First-principles data

Compound & Space group & System & Theory & Remark & Substitution energy [eV] \\
\hline
CaGeO3 wollastonite & P-1, No. 2 & Cu_Ge (site 2 of 3), 1 out of 6 & BEEF-vdW & doubtful: it includes the strain energy of another functional's geometry & 6.08 \\
MoIrCo3Ni3 & P-4m2 & Pt substituting for Ni (next to 4 Co, 4 Ir and 4 Ni), 1 in 12 & r2SCAN & doubtful: it includes the strain energy of another functional's geometry & -0.04 \\
ScZr4 & C2/m, No. 12 & Ti_Zr, 1 out of 24 & r2SCAN & - & 0.23 \\
Ba2NiO6Sb & Fm-3m, No. 225 & Si_Sb, 1 out of 4 & PBEsol & - & -1.37 \\